Simulation summary

When a tetragonal TaO2(110)/hexagonal MnTe(0001) stack is calculated with r2SCAN+rVV10 (remark: this method failed a lab check: work of separation), the work of separation per unit area is 1.33 J/m^2. When a tetragonal HfSiO4(110)/tetragonal RuO2(100) stack is calculated with r2SCAN+rVV10 (remark: this method missed its lab check), the out-of-plane static εr of the film is 11.4. We ran r2SCAN with HSE06 band edges on amorphous HfO2 with a crystalline Ta3TiN4 overlayer (remark: a learned potential made the glass; doubtful) and found that its hole barrier height is 2.897 eV. We ran r2SCAN with HSE06 band edges on TiPt8 on 3C-SiC(001) (remark: this method failed its lab check) and found that its electron barrier height is 0.71 eV and its hole barrier height is 1.51 eV. When InP with an amorphous Al0.9Mg0.1O1.45 overlayer is calculated with dielectric-dependent PBE0 (remark: a learned potential made the glass; this method failed its lab check), the calculated band gap of the dielectric is 7.083 eV. When a graphite contact to monolayer WSSe (Se side down) is calculated with r2SCAN+rVV10 with HSE06 band edges (remark: this method failed a lab check: a barrier's change between two contacts, against spectra), the electron barrier height is 1.188 eV and the hole barrier height is 0.742 eV. When amorphous Al2O3 with a crystalline Ta3HfN4 overlayer, with 4.5 interfacial O atoms per nm² is calculated with DFT (r2SCAN) (remark: a learned potential made the glass; this method failed its lab check), the effective metal work function is 4.841 eV. We ran r2SCAN+rVV10 with HSE06 band edges on a cubic AlAs(111)A/orthorhombic Ag3PSe4(010) stack and found that its valence band discontinuity ΔEv (positive if higher in the film) is 0.54 eV and its conduction band discontinuity ΔEc (positive if higher in the film) is 1.20 eV.